* NbTiMoS6 (P3m1, No. 156): rev-vdW-DF2 volume 18.5 Å³ per atom
* Fe2PdMn6 (C2/m, No. 12): TM (remark: not the ground state; doubtful) density of states within about 0.2 eV of the Fermi level 1.091 states/eV per atom, spin polarisation near the Fermi level 5.73 %, largest spin moment on one atom 2.455 μB